[rev-vdW-DF2] reaction Si(CH3)3(N(C(CH3)(NCH3))(CH3))* → Me-amd* + Si(CH3)3* on Ru(0001), Me-amd: N,N'-dimethylacetamidinate (remark: this method missed its lab check): forward barrier E_a,fwd, referenced to the adsorbed reactant = 0.74 eV, transition-state energy relative to the gas-phase reactant = -1.32 eV
[r²SCAN+rVV10//rev-vdW-DF2] CCCCC* dissociation into CCCC* and C* on Rh(211) (remark: the same calculation in rev-vdW-DF2 missed its lab check; the slab's lower magnetic state isn't used): forward barrier E_a,fwd, referenced to the adsorbed reactant = 1.24 eV
[RPBE//rev-vdW-DF2] the reaction Si(CH3)2(OH)* → Si(CH3)2* + OH* on Mo(110): forward barrier E_a,fwd, referenced to the adsorbed reactant = 0.58 eV
[optB88-vdW//rev-vdW-DF2] elementary step SiCl2OCH(CH3)2* + * → CH3CH(CH3)O* + SiCl2* on Si-terminated TiSi2(111) in the C54 phase (remark: the same calculation in rev-vdW-DF2 missed its lab check): forward barrier E_a,fwd, referenced to the adsorbed reactant = 0.68 eV
[rev-vdW-DF2] the reaction CH3NHCH* → CH3NHC* + H* on Ir(111) (remark: this method missed its lab check): forward barrier E_a,fwd, referenced to the adsorbed reactant = 0.78 eV